Simulation summary

r2SCAN+rVV10, against HSE06's band edges run on TlYTeSe [P63mc], interstitial H finished: energy separation between the deepest defect level and the nearest band edge = 0.14 eV, donor level below the CBM = 1.33 eV, acceptor energy level EA measured from the top of the valence band = 0.14 eV, formation energy of H_i⁺ at the VBM = 1.61 eV